Simulation summary

orthorhombic ZnMnO₂ (Pna2₁) by r2SCAN => density 5.10 g cm⁻³, ΔE vs. competing phases 17 meV/atom, atomisation energy per atom 4.35 eV/atom